Calculated properties

r2SCAN+rVV10 on r2SCAN geometries run on bare Si(100), with buckled dimers (p(2×2)), one impact of a neutral 25 eV Ar atom, incident along the normal, aimed at a point 0.1 Å from the highest Si atom, on a line that passes 0.10 Å from Si at the top and 1.82 Å from Si 1.4 Å below the top, slab at 0 K, at the moment of the greatest force on the projectile (remark: not checked against measurements; one trajectory, not a mean) finished: potential energy (relative to the slab at rest and the projectile far away) = 9.63 eV
RPBE on r2SCAN geometries run on pristine platinum (111) surface, one impact of a neutral 14.3 eV Xe atom, θi = 45° from the normal, impact parameters b1 = 1.31 Å and b2 = 1.61 Å (both top-layer Pt), Ts = 0 K, at F_max on the projectile (remark: not checked against measurements; one trajectory, not a mean) finished: potential energy (relative to the slab at rest and the projectile far away) = 6.57 eV
PBEsol on r2SCAN geometries run on pristine tungsten (100) surface, one impact of a neutral 15 eV He atom, incident along the normal, on a line that passes 1.45 Å from W at the top and 1.70 Å from W at the top, slab at 0 K, at the moment of the greatest force on the projectile (remark: not checked against measurements; one trajectory, not a mean) finished: potential energy (relative to the slab at rest and the projectile far away) = 13.01 eV